Compound & Space group & Case & Theory & Remark & Result \\
\hline
trigonal TiCo₂NiSi₅ & No. 156 & - & PET-OMat-S (machine-learned potential) & - & average volume per atom 13.5 Å3/atom \\
beta-Ge3N4 & P63/m & +2.4% shear strain between [1-100] and [11-20] & r²SCAN & - & strain-induced change in total energy 1.764 meV atom⁻¹; shear stress 1.813 GPa \\
monoclinic Zr₂TaTe₆ & No. 12 & - & OFR2 & - & DOS within ~0.2 eV of E_F 0.465 states/eV per atom \\
orthorhombic Co₃PdNi₂ & No. 38 & - & GGA-PBEsol & - & magnetization M 1.15 Bohr magnetons per atom \\
orthorhombic C₆H₂Cl₂N₂O & No. 19 & - & r²SCAN+rVV10 & - & computed minimum direct band gap 2.200 eV \\
trigonal TlGeP & No. 156 & - & r²SCAN & - & DOS within ~0.2 eV of E_F 0.028 states/eV per atom \\
orthorhombic Zn₄SSe₃ & No. 38 & ε_[010] = -1%, uniaxial & GGA-PBEsol & - & directionally averaged hole effective mass (harmonic mean) 0.265 m_0; strain-induced change in total energy 0.625 meV atom⁻¹; uniaxial stress σ (positive in tension) -0.835 GPa \\
rhombohedral Zn₇S₅SeTe & No. 160 & - & Stillinger-Weber (force field) & without LO-TO splitting & ω_max(Γ) 454 cm^-1 \\
RbBeAs & P63/mmc & - & r²SCAN & - & electron effective mass m* 0.37 m_0 \\
MgScNO & Pbcm & at 4.5 GPa & r²SCAN & - & average volume per atom 12.0 Å3/atom \\
orthorhombic Ag₃ClI₂ & No. 44 & - & SCAN+rVV10 & - & ΔH_f -0.44 eV atom⁻¹ \\
LaNi7O12 & Im-3 & - & CHGNet 0.3.0 (machine-learned potential) & without LO-TO splitting & ω_max(Γ) 446 cm^-1 \\